1. Hg in a 1000 nm Ga<sub>16</sub>In<sub>20</sub>N<sub>36</sub> layer doped at 1 × 10¹⁸ cm⁻³: HSE06 multiphonon and radiative capture in SRH statistics base-10 logarithm of the SRH lifetime τ<sub>SRH</sub> -8.87 s